Task: estimate the r2SCAN+rVV10 result for Rb3Pu3TaSe8 [R-3m].
Answer: E$_{f}$ -1.58 eV/atom

Task: estimate the r2SCAN meta-GGA result for Y$_{2}$MgIrO$_{6}$ [P2$_{1}$/c, monoclinic].
Answer: E$_{f}$ -2.80 eV/atom